DFT results

At the hybrid DFT (HSE06) level, NaCl-type CdS ((110) plane strained biaxially by -1.5%) shows a calculated density of 5.999 g/cm3, a ⟨dNN⟩ of 2.688 Å, a distance from sulfur to the closest atom in its first coordination shell of 2.688 Å, a distance from S to its farthest first-shell neighbor of 2.728 Å and an out-of-plane strain ε⊥ for the (110) orientation of 1.362 %. Measurements on unstrained CdS (hexagonal, P63mc) find a density of 4.82 g/cm³ (298 K).